Computed values

- Ge2SiSn (I-42d): PET-OMAD-S (machine-learned potential) V/N 24.5 Å3/atom
- N6Ta5V (P-6): SCAN calculated bandgap 0.00 eV
- CSi5 (P-6m2), B substituting for Si (site 1 of 5), 10% B: r²SCAN density of states within about 0.4 eV of the Fermi energy 0.130 states/eV per atom
- YAlIn2N4 (Cmmm): PW91 bulk elastic modulus 165 GPa
- (11-20)-oriented Ge2SSe2Sn surface (P3m1), film thickness 7.9 Å: HSE03 conduction band minimum below the vacuum level 3.85 eV
- (11-20)-oriented rhombohedral perovskite AlBiO3 surface, film thickness 10.8 Å: GGA-PBE ionisation energy 5.72 eV
- AlCNbTi (P-6m2), aluminum-site tin (Sn_Al) (next to 6 Al and 6 Nb), substituted fraction x = 1/8: PET-OMAD-S (machine-learned potential) energy of substitution 0.15 eV
- FeCoO4 (P2/m), sheet, 1 layer: optB88-vdW work function Φ 7.73 eV
- C15 HfW2 (Fd-3m), hafnium-site titanium (Ti_Hf), substituted fraction x = 1/8: GGA-PBE density of states within about 0.4 eV of the Fermi energy 0.465 states/eV per atom
- (010)-oriented O5TaV surface (P2_1/m), film thickness 5.6 Å: r²SCAN surface energy γ 0.61 J/m²
- Zn3NiTiSiO8 (R3m): GGA-PBE (remark: doubtful: it includes the strain energy of another functional's geometry) heat of formation -1.85 eV per atom
- Bi4GeTe7 (P-3m1), neutral missing tellurium atom (V_Te) (site 4 of 4), 36-atom host supercell: r2SCAN+rVV10 calculated largest energy gap near the Fermi level 0.524 eV, calculated HOMO-LUMO gap 0.524 eV [experiment: undoped Bi4GeTe7 (P-3m1): band gap = 0.21 eV (electrical resistivity)]